Simulation summary

According to rev-vdW-DF2, a 5-atom Pt cluster on bare wurtzite ZnO(10-10) (lowest form found, unreacted with the surface) (remark: the same calculation in r2SCAN+rVV10 missed its lab check; the intact adatom is only metastable; rests on an intact structure that is metastable against reacting with the surface) has a ΔE for detaching one adatom to infinite separation on the surface of 2.00 eV.
According to r2SCAN+rVV10, a 6-atom Fe cluster on clean beta-phase Si3N4(0001) (lowest total energy among the structures sampled, no cluster-surface reaction) (remark: this method missed its lab check; an atom lies within the surface; its magnetic state differs between methods; the surface is metastable, as it has a lower form; the flat form isn't level) has a ΔE for detaching one adatom to infinite separation on the surface of -0.12 eV.
At the RPBE level, a 4-atom Nb cluster on bare CoSi2(111), ending in a Si-Co-Si trilayer (lowest form found, unreacted with the surface) (remark: the same calculation in r2SCAN+rVV10 missed its lab check; a much lower form counts as reacted only by a slightly stretched bond; rests on an intact structure that is metastable against reacting with the surface; the flat form isn't level) shows a ΔE for detaching one adatom to infinite separation on the surface of -1.16 eV.
At the r2SCAN+rVV10 level, Fe_6 cluster adsorbed on Rh(111) (lowest total energy among the structures sampled, no cluster-surface reaction) (remark: this method missed its lab check; the program warned about an electronic state; the slab's magnetism may be an artefact) shows a ΔE for detaching one adatom to infinite separation on the surface of 0.44 eV.